{"compound": "alpha-ThSi2-type LaSi2", "space_group": "I41/amd", "method": "PBEsol", "density of states within about 0.2 eV of the Fermi level [states/eV per atom]": 0.515}
{"compound": "orthorhombic C₄MoTa₃", "space_group": "No. 47", "method": "HSE06", "theoretical band gap [eV]": 0.0}
{"compound": "monoclinic Cu₂GeHgS₂Te₂", "space_group": "No. 5", "method": "MACE-MPA-0 (machine-learned potential)", "bulk modulus [GPa]": 46}
{"compound": "Pd3InSnSe2", "space_group": "R-3m", "method": "PBEsol", "phonon-limited resistivity at 300 K [μΩ cm]": 109}
{"compound": "monoclinic CaHfNa₂Te₄", "space_group": "No. 10", "system": "at 6 GPa", "method": "HSE06", "remark": "without LO-TO splitting", "top optical phonon [cm-1]": 245}
{"compound": "hexagonal Al₂Co₃Sr", "space_group": "No. 191", "method": "r2SCAN", "density of states within about 0.4 eV of the Fermi level [states/eV per atom]": 0.521, "spin polarisation near the Fermi level [%]": -36.63, "highest zone-centre vibration of the computed cell [cm⁻¹]": 379.8, "largest spin moment on one atom [μB]": 1.474}
{"compound": "rhombohedral CuSr", "space_group": "No. 166", "method": "r2SCAN", "lattice constant a [Å]": 4.301, "lattice constant c [Å]": 23.41, "density [g/cm³]": 4.016, "mean distance to the nearest neighbour [Å]": 2.831}
{"compound": "monoclinic MnO₂S₂Sr₂Zn", "space_group": "No. 8", "method": "PBEsol", "transverse speed of sound in a polycrystal [km/s]": 2.658, "elastic Debye temperature [K]": 333.0}